KOsO4 [I4_1/a] by r²SCAN => net moment 0.00 μB per atom
Y6MnSn2S14 [P3] by r²SCAN => net moment 0.00 μB per atom
FePd6Pt5 [Immm] by r²SCAN => net moment 0.56 μB per atom
Rb3CuCl5 [Ibam] by r2SCAN+rVV10 => net moment 0.11 μB per atom
Zr3Co6Si5 [Pmmn] by r²SCAN => net moment 0.21 μB per atom
MnPd8Ge2 [Cm] by r²SCAN => net moment 0.00 μB per atom
Rb3Ce3MgSe8 [R-3m] by r2SCAN+rVV10 => net moment 0.07 μB per atom
Y2Fe17N3 [P6_3/mmc] by r²SCAN => net moment 2.00 μB per atom
Sc3CoSi2 [Pnma] by r²SCAN => net moment 0.03 μB per atom
Cs4NpCl7 [C2/m] by r2SCAN+rVV10 => net moment 0.00 μB per atom
CoMn2O6 [C2/m] by r2SCAN+U+rVV10 => net moment 0.78 μB per atom
ordered Ba0.875Sr0.0625Ca0.0625 [P4/mmm] by r²SCAN => net moment 0.04 μB per atom
ScTi4Te8 [R-3m] by r2SCAN+rVV10 => net moment 0.00 μB per atom
Ag2BiCuF8 [P-1] by r²SCAN => net moment 0.00 μB per atom
CaCrNiP2 [I-4m2] by r²SCAN => net moment 0.39 μB per atom
LuFe4B [P6/mmm] by r²SCAN => net moment 1.40 μB per atom [measured: saturation moment per atom 0.87 μB (CeCo4B type, 4.2 K)]
BeCoSi2O6 [Ibam] by r2SCAN+U => net moment 0.00 μB per atom
RbAgCuF6 [C2] by r²SCAN => net moment 0.00 μB per atom
Zr2VNi [P4/mmm] by r²SCAN => net moment 0.00 μB per atom
Sc6IrBi2 [P-62m] by r²SCAN => net moment 0.34 μB per atom
Fr2UI6 [Fm-3m] by r2SCAN+U => net moment 0.00 μB per atom
Ti2Mn3Sb2 [R3m] by r²SCAN => net moment 0.96 μB per atom
Cs3Sr2CeO6 [C2/m] by r²SCAN => net moment 0.08 μB per atom
La2CoZnC [P4/mmm] by r²SCAN => net moment 0.00 μB per atom